Simulation summary

| Compound | Space group | Case | Method | Remark | Result |
|---|---|---|---|---|---|
| cubic C (carbon) | Fd-3m, no. 227 | C-Be pair (C(i)–Be(C)), charge -1, spin 1/2, about C1 symmetry, nucleus: C with 4 C at 1.45 to 1.58 Å, 2.15 Å from the atom with the most spin | HSE | this charge is never the stable one | ¹³C Fermi contact term a 75.6 MHz; ¹³C anisotropic hyperfine parameter b (A∥ = a + 2b) 5.47 MHz; Voronoi atomic spin population ρ 0.044 electrons; local s-channel spin population (PAW-sphere projection) 0.010 electrons; p contribution to the site's PAW-sphere spin magnetisation 0.025 electrons |
| galena (lead sulfide) | - | interstitial Na atom (Na(i)) | HSE | a lower state may be missing; this method missed its lab check | highest stable defect charge state 1 e; lower end of the stable charge-state range 0.00 e |
| amorphous 3:2:1 indium-gallium-zinc oxide | - | Ga atom (bonded to 4 O; 3.91 Å from the defect) at an O vacancy holding one H (charge +1; as H on metal; the missing O was bonded to 1 In and 2 Ga; nearest metals Ga at 1.7 Å, Ga at 2.1 Å, In at 2.5 Å, Ga at 3.0 Å and Zn at 3.6 Å) | r²SCAN | such values missed their lab check; a learned potential made the glass; the sign means little, as η is near 1 | ⁷¹Ga C_Q 20.8 MHz; quadrupolar asymmetry parameter η_Q 0.93 |
| wurtzite GaN | P63mc | Cd on Ga's site, charge 0, spin 1/2, about Cs symmetry, nucleus: N with 3 Ga at 1.90 to 1.92 Å and 1 Cd at 2.14 Å, 3.56 Å from the atom with the most spin, mean of 2 alike | DD-PBE0 on HSE06 geometries | - | ¹⁴N isotropic hyperfine coupling constant 1.44 MHz; nitrogen-14 anisotropic hyperfine parameter (A∥ − a)/2 3.07 MHz; C_Q(¹⁴N) -0.77 MHz; Voronoi atomic spin population ρ 0.056 electrons |
| β-silicon carbide | - | Cu-for-Si substitution (CuSi), 3C polytype, charge -1, spin 1, about C3v symmetry, nucleus: Si with 4 C at 1.84 to 1.90 Å, 3.13 Å from the atom with the most spin, mean of 3 alike | r2SCAN on HSE06 geometries | the isotropic part lacks core polarization | isotropic ²⁹Si hyperfine parameter A_iso 9.10 MHz; axial spin-dipolar term b of the ²⁹Si A-tensor (A∥ = a_iso + 2b) 0.25 MHz |
| [Ti(C6H6O7)(OH)(H2O)2]+ in water | - | distorted octahedral, singlet, ligand bound by 1 alcohol O and 2 carboxyl O, protonated at carboxyl O ×2; ligand, in any protonation state: citrate | B3LYP-D4/C-PCM with no outer waters | - | highest harmonic vibrational frequency 3812 cm-1 |
| aqueous species Co(NO3)3(H2O)3⁻ | - | octahedral, quartet, ligand bound by 3 O; ligand, in any protonation state: nitrate | ωB97M-V/SMD//B3LYP-D4 with 12 explicit outer waters | - | summed IAO partial charge of the outer waters -0.03 e |
| BaTiO3 | P4mm | cleavage on the (110) plane, tetragonal perovskite structure, a cut that shares one atomic plane's atoms between the two sides, with O outermost on both sides | r²SCAN | not checked against measurements; in r2SCAN the structure is unstable, or nearly so, even before it's strained; may depend on the slab's thickness | work of cleavage into two relaxed (1×1) surfaces 2.42 J m-2 |
| the gas-phase dissociation SbCl2(NEtMe)⁺ → SbCl(NEtMe)⁺ + Cl | - | - | ωB97M-V//ωB97X-D3(BJ) | not checked against measurements; the ion is at best metastable | D(0 K) 2.23 eV |
| Al(C2H5)3Cl_ads → Al(C2H5)3_ads + Cl_ads on aluminum-terminated Ni2Al3(10-11) | - | - | r2SCAN+rVV10//rev-vdW-DF2 | the same calculation in rev-vdW-DF2 missed its lab check; no saddle, and the path may rise further; a reactant or product has no intact minimum | barrier along the proposed path, relative to the adsorbed reactant 0.67 eV |
| Ru(0001)-p(2×2)-O (θ = 1/4, hcp sites) | - | C atom (bonded to H and 2 C; one of 5 alike) of intact adsorbed aniline, surface coverage 0.99 nm⁻² | PBEsol ΔSCF on r2SCAN+rVV10 geometries | not checked against measurements | core-level C 1s binding-energy shift (relative to C bonded to H and 2 C in gaseous aniline, a mean over 5 such atoms, after adding the adsorbate-free surface's work function) -0.37 eV |
| cubic indium oxide | - | Ir-for-In substitution (IrIn), In site surrounded by 6 O atoms averaging 2.18 Å away, m_tot(q = +2) = 2 μB, m_tot(q = +1) = 1 μB | DD-r2SCAN | such values missed their lab check | lattice relaxation energy in charge state +2, starting from the relaxed structure of charge state +1 0.76 eV; S_HR in charge state +2, from the geometry of charge state +1 16; effective vibrational quantum ħΩ at charge +2 along the generalized coordinate Q between charge states +2 and +1 41 meV; lattice relaxation energy in charge state +1, starting from the relaxed structure of charge state +2 0.86 eV; S_HR in charge state +1, from the geometry of charge state +2 18; effective vibrational quantum ħΩ at charge +1 along the generalized coordinate Q between charge states +2 and +1 42 meV |